Cd3Se2Te [P3m1], Sb substituting for Se (site 1 of 4), 25% Sb; r2SCAN0 (remark: doubtful: a missing or small moment may come from starting with too little spin, or none); calculated gap between filled and empty levels: 0.000 eV; net spin moment of the cell: 0.000 μB; largest spin moment on one atom: 0.000 μB